| formula | case | method | remark | result |
|---|---|---|---|---|
| amorphous InZnO_x (In/Zn = 1/2) | 48 Zn atoms, pristine structure from quench run 2 | r2SCAN | such values missed their lab check; a learned potential made the glass | avg. ⁶⁷Zn QCC magnitude (C_Q, all sites) 22.1 MHz; mean zinc-67 quadrupolar coupling magnitude C_Q for the 39 atoms with 4 oxygen nearest neighbours 22.2 MHz; mean zinc-67 quadrupolar coupling magnitude C_Q for the 7 atoms with 5 oxygen nearest neighbours 13.4 MHz |
| amorphous In-Ga-Zn oxide (In:Ga:Zn = 5:1:6) | In atom (neighbours O at 2.08, 2.10, 2.18 and 2.35 Å; H at 1.78 Å; nearest metal Zn at 3.07 Å; 1.78 Å from the defect) at an O vacancy holding one H (charge 0; as H on metal; the missing O was bonded to 2 In and 2 Zn; nearest metals In at 2.0 Å, Zn at 2.0 Å, In at 2.2 Å, Zn at 2.7 Å and Ga at 3.6 Å) | r2SCAN | not checked against measurements; a learned potential made the glass; this method's Ga and In couplings were 30 to 70% too small in two measured radicals; the isotropic part lacks core polarization; this form is never the stable one in HSE06 | isotropic hyperfine interaction with the indium-115 nucleus -115 MHz; smallest-magnitude principal value of the ¹¹⁵In hyperfine tensor -97.0 MHz; ¹¹⁵In A-tensor principal value (middle by absolute value) -121 MHz; ¹¹⁵In A-tensor principal value (largest by absolute value) -127 MHz |
| electron-impact dissociative attachment of SnH2F gas forming SnHF and H⁻ | - | ωB97M-V//ωB97X-D3(BJ) | not checked against measurements | thermodynamic threshold (T = 0 K) 0.77 eV |
| free-standing (001) slab of polar orthorhombic (Pca21) ZrO2 with 8 cation layers | polar direction [001], H2O taken up on top and bottom (2 each per 27 Å² cell), faces identified by the polarization of the freshly cut slab | LDA on r2SCAN+rVV10 geometries | not checked against measurements; the film left that phase as it relaxed, and what it became depends on the search | slab energy in excess of the bulk crystal and free H2O at 0 K, divided by the total area of both surfaces -0.597 J/m^2; formation energy relative to monoclinic P21/c bulk and gas-phase H2O at 0 K -84.2 meV per cation |
| SiN* on Si-terminated PtSi(011) (setting with b < a < c) | - | rev-vdW-DF2 | - | net charge of the adsorbed species by Bader analysis -0.51 e; ΔΦ upon adsorption (1 adsorbate per 1.58 nm²) 0.08 eV; highest harmonic vibrational frequency of the adsorbate 887 cm-1 |
| Si | vanadium in an interstitial position, charge 0, spin 5/2, about Td symmetry, nucleus: Si with 4 Si at 2.35 to 2.36 Å, 4.51 Å from the atom with the most spin, mean of 12 alike | DD-PBE0 on HSE06 geometries | the ground state is unsure | Voronoi spin population of the atom 0.013 electrons |
| MIM structure with a monoclinic ZrO2(010) dielectric, TiN(001) electrodes and 5.5 × 10¹⁴ cm⁻² of excess O | O atom (bonded to 5 Ti at 2.08 to 2.33 Å; 0.1 Å from the defect's centre; in the electrode's outer plane) at an N vacancy (in the electrode's outer plane) in a stack | PBEsol ΔSCF on r2SCAN geometries | atoms' shifts narrowly missed their lab check; one small model of the interface; includes a wider rearrangement of the stack; atoms move off their sites | O 1s binding energy shift with respect to the same atom without the defect 0.44 eV; O 1s initial-state shift referenced to the same atom without the defect 0.82 eV; final-state component of the O 1s CLS vs. the same atom in the defect-free cell -0.38 eV |
| the reaction SiH2I2* → SiH2I* + I* on Si-terminated tetragonal WSi2(112) | - | optB88-vdW//rev-vdW-DF2 | the same calculation in rev-vdW-DF2 missed its lab check | intrinsic activation energy of the surface step, from the adsorbed reactant 0.21 eV; apparent activation energy relative to the gas-phase reactant -0.49 eV |
| a-Si3N4 with 4.3 NH2/nm² and 4.3 NH/nm² | reaction N-H* + HfCl4 → N-HfCl3* + HCl at a full inhibitor layer of CF3COOH (bound by CF3COOH + NH2* → C2O2F3* + NH3; 3.4 per nm²), 1.16 nm² supercell | HSE06-D3(BJ)//r2SCAN+rVV10 | not checked against measurements; its edge-sharing tetrahedra may be unusually reactive; one patch of a glass that a learned potential made; the slab has a lower form | energy of the adsorbed products relative to the separated reactants 0.23 eV; reaction energy from the separated reactants to the separated products 0.11 eV |
| a free-standing (001) film of 8 cation layers cut from antipolar orthorhombic (Pbca) Hf0.5Zr0.5O2 | indexed on a 10.0 × 5.2 × 5.1 Å cell, Hf and Zr in alternate planes, bare | PBEsol on r2SCAN+rVV10 geometries | not checked against measurements | specific surface energy (mean of both faces) 1.77 J/m^2; E − E(bulk monoclinic P21/c) 404.2 meV per cation; E(parent bulk) − E(monoclinic P21/c bulk) 41.1 meV per cation; magnitude of the vacuum-level step across the film 0.00 eV |
| pristine W(110) | reaction HfI4 → HfI3* + I* at a full inhibitor layer of acetic acid (bound by AcOH → C2H3O2* + ½ H2; 7.4 per nm²), less one molecule per cell,, 1.48 nm² supercell | r2SCAN+rVV10 | the inhibitors move aside, over an unknown barrier | r‡(Hf–I) for the reacting atoms 4.11 angstrom; r‡(I–W) for the reacting atoms 2.79 angstrom |
| (11-20)-oriented 180° domain wall in Zn0.917Ca0.083O with the wurtzite structure | inversion domain boundary of armchair type, one random atomic arrangement on 240 sites, no configurational averaging | PBEsol on r2SCAN+rVV10 geometries | not checked against measurements | domain wall formation energy (DWE) 165 mJ/m²; mean energy barrier for one-step propagation of a planar domain wall 111 mJ/m² |